Computed values

a-Al₂O₃ (7.2 OH/nm²), reaction [C6H13S]* + MoCl5 → Cl* + [C6H13S]MoCl4 at a full inhibitor layer of hexanethiol (bound by HexSH + OH* → C6H13S* + H2O; 4.5 per nm²), less one molecule per cell,, 1.11 nm² cell, gas at 10 Pa
functional: transition-state theory on optB88-vdW//r2SCAN+rVV10
remark: not checked against measurements; in the adsorbed product the ligand only bridges to the surface; one patch of a glass that a learned potential made; the separated products may be too high; the slab has a lower form; with estimated vibrations
Arrhenius activation energy for desorption of the gaseous product at 400 °C: 1.83 eV
lg(k_des/s⁻¹) for gaseous product desorption, T = 400 °C: 7.8

restructured a-SiO₂ with F after adsorption of 4.1 HF molecules per nm², removal of one surface atom as H2O(g), 1.45 nm² cell
functional: RPBE//r2SCAN+rVV10
remark: not checked against measurements; a rebuilt layer, which a real surface needn't reach; an upper bound; one patch of a glass that a learned potential made
minimum removal energy over the sites sampled, any ligands coming from the surface: 0.23 eV

a-InGaZnO₄ cooled at a rate of 270 × 10¹² K/s, Zn atom (with a share of the trapped electrons; neighbours O at 1.89, 1.94 and 2.07 Å; nearest metal In at 2.50 Å; 3.5 Å from the defect) at interstitial H (charge -1; as a hydroxyl; nearest metals Ga at 2.5 Å, Zn at 2.6 Å, Ga at 2.6 Å, In at 2.8 Å and Ga at 3.0 Å)
functional: r2SCAN
remark: not checked against measurements; a learned potential made the glass; metals trap two of the electrons, and in HSE06 such forms are almost never as stable as charge +1; includes a lasting rearrangement of the glass; without the cell's charged background, about 0.2 eV higher per unit of positive charge; with the core hole its sign may differ
Zn 1s binding energy shift in the initial-state approximation, relative to the Zn mean in the pristine film: 0.38 eV
initial-state ΔBE(Zn 1s) vs. the same atom without the defect: 0.78 eV

reaction dmbd* + O* → CH3C(CH)C(CH2)CH3* + OH* on Ru(10-11), dmbd: 2,3-dimethylbutadiene
functional: harmonic transition-state theory on r2SCAN+rVV10//rev-vdW-DF2
remark: the same calculation in rev-vdW-DF2 missed its lab check on barriers
log10 of the forward rate constant in site⁻¹ s⁻¹ at 200 °C and unit coverages: 1.6
log10 of the forward rate constant in site⁻¹ s⁻¹ at 300 °C and unit coverages: 3.7
log10 of the forward rate constant in site⁻¹ s⁻¹ at 400 °C and unit coverages: 5.2
log10 of the reverse rate coefficient in s⁻¹ per surface site at 300 °C, for unit coverages of the reacting species: 3.1